Relaxed structures from a DFT study of N on As's site at the As core of the 90° Shockley partial in BAs (F-43m)

They can include metastable forms and reference structures, such as a clean host or a free molecule. Learned potentials proposed many of the starting structures, and made any amorphous part.

The defect in the dipole's cell (As287B288N, charge -1), relaxed in r2SCAN:
576
Lattice="16.5858 -16.6472 0.0114 18.557 16.6472 -0.0169 0 0 13.5337" pbc="T T T"
As 17.328 -14.206 0.035
B 19.243 -13.496 0.03
As 13.282 -11.454 0.023
As 19.153 -11.423 0.019
B 15.234 -10.743 0.023
B 21.071 -10.699 0.01
As 9.281 -8.692 0.017
As 15.2 -8.66 0.015
As 21.042 -8.644 0.005
B 17.157 -7.968 0.012
As 17.176 -5.89 0.009
B 7.259 -5.176 0.012
B 13.261 -5.178 0.007
B 19.139 -5.203 0.002
As 30.615 -3.184 0.046
As 7.192 -3.082 0.006
As 13.341 -3.088 0.007
As 19.221 -3.127 0
B 3.217 -2.432 0.033
B 15.354 -2.414 0.005
B 26.831 -2.225 0.027
As 32.296 -0.374 0.046
As 15.575 -0.337 0.018
B 17.561 0.351 -0.002
As 17.794 2.424 0.002
As 29.998 2.357 0.03
As 6.493 2.49 0.009
As 12.065 2.559 0.021
B 25.822 3.02 0.003
B 19.785 3.114 -0.003
B 31.935 3.116 0.022
B 14.001 3.186 0.005
As 25.845 5.122 0.001
As 14.075 5.239 0.006
As 19.891 5.19 0.001
B 27.837 5.83 0.006
B 16.02 5.91 0.003
B 21.876 5.866 0.002
As 16.051 7.973 0.008
As 21.908 7.954 0.005
B 23.878 8.643 0.009
B 12.184 8.671 0.012
B 17.994 8.663 0.005
As 12.166 10.722 0.031
As 17.974 10.735 0.011
As 23.861 10.743 0.006
B 14.094 11.408 0.016
B 19.915 11.43 0.008
As 19.836 13.508 0.015
B 15.929 14.19 0.022
As 2.99 -0.34 0.075
B 30.319 0.285 0.092
B 0.99 0.352 0.051
B 6.745 0.394 0.082
B 11.605 0.574 0.294
B 9.952 0.568 0.992
B 26.304 0.103 1.111
As 9.328 2.546 1.526
B 10.28 -5.13 1.65
As 10.304 -3.009 1.59
As 24.317 -0.462 1.593
As 26.797 2.175 1.627
B 7.366 5.979 1.64
As 14.408 -14.218 1.727
B 16.335 -13.503 1.725
As 16.236 -11.43 1.714
As 22.042 -11.391 1.693
B 12.256 -10.793 1.712
B 18.172 -10.731 1.709
As 12.235 -8.68 1.701
As 18.136 -8.659 1.702
As 23.935 -8.633 1.673
B 8.292 -7.976 1.709
B 14.209 -7.973 1.707
B 20.077 -7.961 1.697
B 25.877 -7.973 1.687
As 14.228 -5.876 1.705
As 20.095 -5.897 1.693
As 25.874 -5.936 1.689
As 8.291 -5.847 1.698
B 16.21 -5.194 1.702
B 22.042 -5.218 1.685
B 27.776 -5.199 1.711
As 22.111 -3.157 1.682
As 4.245 -3.107 1.725
As 16.294 -3.112 1.703
As 27.753 -3.117 1.734
B 24.057 -2.513 1.676
B 29.684 -2.48 1.744
B 6.202 -2.368 1.733
B 12.385 -2.353 1.68
B 18.284 -2.427 1.693
As 18.487 -0.352 1.685
B 20.49 0.335 1.656
B 33.234 0.344 1.722
B 14.695 0.368 1.721
As 14.9 2.447 1.698
As 20.749 2.404 1.68
As 3.642 2.455 1.715
B 28.885 2.955 1.691
B 16.864 3.128 1.695
B 22.788 3.058 1.677
B 5.521 3.198 1.69
B 11.179 3.314 1.681
As 28.831 5.095 1.696
As 16.965 5.202 1.694
As 22.864 5.151 1.688
As 11.203 5.32 1.688
B 24.867 5.812 1.704
B 18.929 5.89 1.692
B 13.14 5.953 1.693
As 24.881 7.937 1.7
As 13.153 7.995 1.699
As 18.966 7.967 1.696
B 15.088 8.67 1.699
B 20.927 8.657 1.696
As 15.066 10.727 1.706
As 20.911 10.743 1.7
B 16.992 11.426 1.703
B 22.867 11.45 1.699
As 16.914 13.495 1.708
B 18.831 14.2 1.705
As 18.618 16.292 1.714
As 29.37 -0.446 1.789
As 12.729 -0.28 1.765
B 3.967 0.375 1.778
As 6.034 -0.268 1.872
As 9.846 -0.235 3.027
B 8.352 3.283 3.248
B 9.404 -2.3 3.291
As 21.409 -0.376 3.335
B 23.397 0.269 3.299
As 8.331 5.309 3.311
As 17.333 -14.205 3.417
B 19.245 -13.491 3.414
As 13.287 -11.451 3.404
As 19.152 -11.423 3.401
B 15.238 -10.742 3.403
B 21.073 -10.716 3.391
As 9.28 -8.702 3.396
As 15.204 -8.66 3.397
As 21.039 -8.658 3.387
B 11.248 -7.964 3.387
B 17.161 -7.968 3.394
B 22.971 -7.97 3.371
As 17.181 -5.89 3.39
As 22.977 -5.929 3.378
As 11.256 -5.841 3.369
B 24.918 -5.291 3.38
B 13.25 -5.162 3.397
B 19.143 -5.2 3.385
B 7.31 -5.118 3.399
As 24.945 -3.27 3.381
As 30.633 -3.185 3.416
As 13.308 -3.064 3.404
As 19.229 -3.127 3.38
As 7.298 -2.978 3.396
B 3.201 -2.436 3.41
B 15.338 -2.406 3.399
B 21.194 -2.447 3.37
As 32.338 -0.367 3.419
As 2.974 -0.342 3.426
As 15.556 -0.33 3.434
B 30.373 0.3 3.399
B 0.999 0.355 3.412
B 11.789 0.399 3.44
B 17.566 0.352 3.399
As 23.749 2.321 3.376
As 17.801 2.426 3.385
As 29.989 2.364 3.395
As 12.027 2.488 3.368
As 6.47 2.56 3.397
B 25.859 2.866 3.395
B 19.795 3.111 3.374
B 31.934 3.12 3.394
B 13.975 3.151 3.385
As 25.868 5.05 3.391
As 14.062 5.221 3.383
As 19.897 5.191 3.38
B 27.845 5.812 3.389
B 16.012 5.897 3.385
B 21.885 5.867 3.377
B 10.251 5.985 3.37
As 10.25 8.014 3.377
As 16.045 7.963 3.387
As 21.918 7.962 3.383
B 12.185 8.685 3.382
B 17.99 8.657 3.388
B 23.895 8.66 3.386
As 12.17 10.735 3.389
As 17.971 10.73 3.392
As 23.889 10.775 3.386
B 14.101 11.41 3.401
B 19.91 11.426 3.391
As 19.829 13.503 3.393
B 15.944 14.192 3.403
B 26.837 -2.547 3.508
B 6.923 0.563 3.697
As 26.589 -0.533 3.754
B 8.569 0.558 4.402
As 24.307 -0.554 4.93
As 9.191 2.527 4.926
As 10.291 -3.009 5.04
B 20.503 0.339 5.04
B 7.372 5.962 5.028
As 14.402 -14.222 5.111
B 16.332 -13.507 5.11
As 16.234 -11.432 5.099
As 22.038 -11.385 5.091
B 12.281 -10.757 5.094
B 18.17 -10.734 5.094
As 12.251 -8.661 5.081
As 18.133 -8.662 5.087
As 23.937 -8.644 5.06
B 8.291 -7.983 5.087
B 14.219 -7.963 5.087
B 20.073 -7.968 5.079
B 25.874 -7.973 5.08
As 8.29 -5.856 5.086
As 14.236 -5.874 5.082
As 20.089 -5.906 5.077
As 25.876 -5.941 5.085
B 27.812 -5.286 5.118
B 16.217 -5.193 5.081
B 22.032 -5.233 5.068
B 10.273 -5.132 5.066
As 27.803 -3.258 5.145
As 22.095 -3.182 5.065
As 4.225 -3.126 5.093
As 16.306 -3.114 5.08
B 24.031 -2.561 5.059
B 29.675 -2.501 5.109
B 6.161 -2.372 5.087
B 18.294 -2.425 5.071
B 12.336 -2.347 5.117
As 18.511 -0.351 5.072
As 29.529 -0.408 5.101
B 33.272 0.344 5.102
B 3.846 0.37 5.134
B 14.577 0.376 5.138
As 27.006 2.303 5.147
As 14.885 2.448 5.085
As 20.747 2.409 5.062
As 3.637 2.461 5.097
B 16.859 3.124 5.074
B 22.773 3.073 5.053
B 28.965 3.07 5.099
B 5.524 3.216 5.094
B 11.129 3.186 5.055
As 11.175 5.248 5.057
As 16.963 5.2 5.076
As 22.859 5.157 5.066
As 28.881 5.157 5.085
B 24.863 5.81 5.07
B 13.118 5.921 5.071
B 18.93 5.885 5.073
As 24.881 7.934 5.071
As 13.14 7.977 5.074
As 18.965 7.963 5.077
B 15.084 8.65 5.079
B 20.926 8.65 5.076
As 15.068 10.705 5.082
As 20.906 10.734 5.08
B 16.993 11.42 5.085
B 22.86 11.436 5.078
As 16.924 13.491 5.089
B 18.843 14.199 5.091
As 18.657 16.295 5.1
As 5.799 -0.287 5.179
As 12.498 -0.256 5.238
B 27.573 0.272 5.335
As 8.675 -0.267 6.408
B 9.137 -2.331 6.666
As 21.435 -0.375 6.717
B 23.472 0.29 6.673
As 23.757 2.356 6.728
B 8.348 3.26 6.66
As 8.322 5.288 6.714
B 10.25 5.955 6.747
As 17.331 -14.207 6.807
B 19.244 -13.496 6.8
As 13.285 -11.449 6.791
As 19.153 -11.423 6.787
B 15.237 -10.741 6.791
B 21.071 -10.701 6.778
As 9.282 -8.692 6.783
As 15.202 -8.658 6.782
As 21.04 -8.647 6.772
B 11.254 -7.97 6.77
B 17.159 -7.966 6.779
B 22.977 -7.959 6.755
As 11.27 -5.86 6.751
As 17.178 -5.888 6.775
As 22.988 -5.911 6.761
B 24.933 -5.254 6.776
B 7.259 -5.179 6.777
B 13.261 -5.177 6.773
B 19.141 -5.2 6.768
As 24.97 -3.205 6.779
As 30.643 -3.22 6.783
As 7.191 -3.083 6.773
As 13.341 -3.087 6.772
As 19.226 -3.125 6.765
B 3.219 -2.433 6.802
B 15.354 -2.413 6.769
B 21.197 -2.446 6.752
As 32.366 -0.376 6.79
As 15.578 -0.336 6.779
B 30.423 0.292 6.781
B 1.002 0.352 6.833
B 17.567 0.352 6.755
As 17.798 2.425 6.764
As 30 2.363 6.801
As 6.492 2.489 6.776
As 12.064 2.56 6.786
B 25.834 2.997 6.776
B 19.791 3.112 6.755
B 31.94 3.12 6.794
B 13.999 3.189 6.769
As 25.853 5.111 6.768
As 14.073 5.244 6.769
As 19.894 5.188 6.763
B 27.842 5.831 6.77
B 16.02 5.91 6.768
B 21.88 5.862 6.761
As 21.909 7.95 6.767
As 10.25 7.987 6.753
As 16.05 7.971 6.773
B 12.191 8.648 6.777
B 23.882 8.632 6.768
B 17.994 8.661 6.771
As 12.182 10.685 6.792
As 17.974 10.733 6.777
As 23.863 10.737 6.769
B 14.106 11.379 6.773
B 19.916 11.429 6.776
As 19.839 13.506 6.783
B 15.946 14.179 6.782
B 26.913 -2.584 6.862
As 2.997 -0.34 6.852
B 6.743 0.393 6.85
B 11.604 0.575 7.06
As 27.229 -0.595 7.166
B 9.952 0.568 7.758
As 9.328 2.544 8.292
As 23.931 -8.645 8.44
B 10.28 -5.13 8.417
As 22.11 -3.15 8.449
As 10.304 -3.009 8.357
B 12.386 -2.353 8.446
As 29.479 -0.559 8.375
As 18.478 -0.351 8.448
As 24.234 -0.411 8.422
B 20.475 0.338 8.416
As 20.744 2.407 8.443
B 22.781 3.067 8.44
B 11.179 3.312 8.448
B 7.364 5.971 8.408
As 14.403 -14.222 8.5
B 16.332 -13.506 8.496
As 16.233 -11.433 8.482
As 22.04 -11.396 8.46
B 12.253 -10.792 8.48
B 18.17 -10.733 8.477
As 12.234 -8.679 8.469
As 18.135 -8.66 8.47
B 8.291 -7.975 8.476
B 14.208 -7.973 8.474
B 20.076 -7.962 8.464
B 25.874 -7.997 8.456
As 25.871 -5.97 8.463
As 14.227 -5.877 8.472
As 20.093 -5.896 8.46
As 8.291 -5.847 8.465
B 27.803 -5.317 8.514
B 16.209 -5.194 8.468
B 22.042 -5.217 8.453
As 4.245 -3.11 8.492
As 16.292 -3.112 8.468
B 29.703 -2.585 8.487
B 24.063 -2.494 8.461
B 6.202 -2.369 8.501
B 18.279 -2.426 8.455
As 12.73 -0.279 8.529
B 33.219 0.339 8.5
B 14.696 0.37 8.484
As 26.736 2.301 8.525
As 14.9 2.449 8.462
As 3.642 2.453 8.484
B 28.87 2.966 8.482
B 16.865 3.129 8.459
B 5.52 3.195 8.459
As 28.826 5.105 8.466
As 16.965 5.202 8.46
As 22.86 5.156 8.453
As 11.203 5.317 8.456
B 24.864 5.813 8.473
B 13.14 5.948 8.463
B 18.93 5.889 8.457
As 24.88 7.938 8.466
As 13.154 7.988 8.473
As 18.965 7.966 8.462
B 15.089 8.664 8.468
B 20.927 8.655 8.46
As 15.068 10.718 8.475
As 20.91 10.74 8.466
B 16.993 11.421 8.472
B 22.867 11.447 8.464
As 16.917 13.489 8.476
B 18.831 14.197 8.476
As 18.612 16.289 8.495
As 27.797 -3.296 8.551
As 6.035 -0.269 8.642
B 3.968 0.373 8.551
B 26.192 0.275 8.668
As 9.848 -0.236 9.794
B 8.352 3.281 10.016
B 22.967 -7.978 10.138
As 22.968 -5.939 10.144
As 11.255 -5.841 10.137
B 24.909 -5.313 10.146
As 24.922 -3.296 10.146
As 19.216 -3.13 10.144
B 21.176 -2.447 10.134
B 9.405 -2.3 10.058
As 21.345 -0.372 10.118
B 23.297 0.295 10.083
As 12.028 2.488 10.136
B 19.789 3.113 10.14
As 19.894 5.192 10.146
As 8.331 5.304 10.079
B 21.881 5.872 10.145
B 10.251 5.977 10.14
As 21.916 7.965 10.15
As 17.331 -14.208 10.187
B 19.243 -13.494 10.182
As 13.273 -11.462 10.173
As 19.15 -11.427 10.169
B 15.23 -10.751 10.171
B 21.071 -10.72 10.159
As 9.278 -8.697 10.166
As 15.198 -8.667 10.164
As 21.036 -8.663 10.154
B 11.246 -7.963 10.155
B 17.156 -7.972 10.161
As 17.176 -5.894 10.156
B 13.249 -5.162 10.164
B 19.137 -5.203 10.151
B 7.31 -5.117 10.166
As 30.633 -3.202 10.203
As 13.308 -3.064 10.171
As 7.299 -2.978 10.163
B 26.819 -2.591 10.234
B 3.199 -2.438 10.178
B 15.337 -2.406 10.165
As 32.248 -0.386 10.167
As 2.969 -0.344 10.199
As 15.551 -0.33 10.2
B 30.185 0.287 10.183
B 0.987 0.352 10.187
B 11.791 0.399 10.206
B 17.559 0.353 10.165
As 17.797 2.426 10.151
As 23.71 2.351 10.161
As 29.949 2.361 10.17
As 6.471 2.557 10.164
B 25.811 2.968 10.238
B 13.977 3.15 10.153
B 31.914 3.103 10.164
As 25.843 5.1 10.196
As 14.063 5.219 10.154
B 27.835 5.82 10.165
B 16.013 5.897 10.153
As 10.25 8.003 10.151
As 16.045 7.964 10.158
B 12.189 8.661 10.172
B 17.99 8.656 10.156
B 23.892 8.665 10.152
As 12.176 10.701 10.198
As 17.969 10.729 10.162
As 23.888 10.777 10.152
B 14.098 11.394 10.176
B 19.909 11.424 10.159
As 19.826 13.501 10.164
B 15.933 14.181 10.169
As 26.515 -0.592 10.525
B 6.926 0.562 10.464
B 8.571 0.557 11.17
As 24.214 -0.564 11.669
As 9.192 2.526 11.694
As 12.244 -8.67 11.849
As 23.936 -8.644 11.827
B 20.07 -7.971 11.845
B 25.873 -7.974 11.848
As 14.233 -5.878 11.849
As 20.082 -5.91 11.843
B 16.213 -5.196 11.848
B 22.024 -5.238 11.833
B 10.274 -5.13 11.834
As 22.069 -3.189 11.825
As 16.301 -3.116 11.847
As 10.292 -3.008 11.808
B 23.999 -2.574 11.812
B 18.287 -2.427 11.84
As 18.49 -0.351 11.846
B 20.467 0.342 11.821
As 20.729 2.413 11.836
B 16.859 3.124 11.843
B 22.747 3.087 11.835
B 11.13 3.184 11.824
As 11.176 5.246 11.828
As 16.963 5.2 11.845
As 22.849 5.171 11.841
B 13.12 5.915 11.846
B 18.929 5.886 11.841
B 7.372 5.962 11.795
As 18.965 7.963 11.846
As 24.872 7.954 11.847
B 20.925 8.651 11.845
As 20.906 10.735 11.847
B 22.859 11.437 11.845
As 14.388 -14.226 11.877
B 16.323 -13.514 11.874
As 16.228 -11.438 11.865
As 22.038 -11.386 11.858
B 12.267 -10.772 11.862
B 18.166 -10.738 11.86
As 18.13 -8.666 11.854
B 8.289 -7.977 11.858
B 14.214 -7.969 11.854
As 8.291 -5.853 11.854
As 25.869 -5.942 11.854
B 27.787 -5.248 11.902
As 27.764 -3.194 11.933
As 4.225 -3.126 11.86
B 29.657 -2.501 11.886
B 6.161 -2.372 11.854
B 12.337 -2.347 11.885
As 29.402 -0.436 11.948
As 5.8 -0.288 11.945
B 33.191 0.337 11.871
B 3.848 0.37 11.899
B 14.577 0.375 11.907
As 14.885 2.446 11.854
As 3.638 2.46 11.863
B 28.927 3.036 11.88
B 5.524 3.215 11.861
As 28.86 5.138 11.855
B 24.847 5.848 11.856
As 13.142 7.97 11.857
B 15.082 8.653 11.852
As 15.064 10.712 11.863
B 16.989 11.423 11.855
As 16.912 13.496 11.864
B 18.832 14.199 11.858
As 18.613 16.29 11.86
As 12.498 -0.256 12.005
As 26.954 2.25 11.951
B 27.384 0.083 12.284
As 8.677 -0.266 13.174
B 9.138 -2.331 13.433
B 23.454 0.283 13.434
B 8.349 3.262 13.427
B 11.253 -7.972 13.537
B 22.979 -7.951 13.52
As 11.27 -5.861 13.518
As 22.99 -5.9 13.525
B 24.937 -5.23 13.533
As 24.97 -3.174 13.519
B 21.19 -2.45 13.521
N 26.811 -0.642 13.511
As 21.421 -0.38 13.479
As 23.747 2.357 13.494
As 8.322 5.292 13.482
B 10.25 5.96 13.516
As 10.249 7.995 13.523
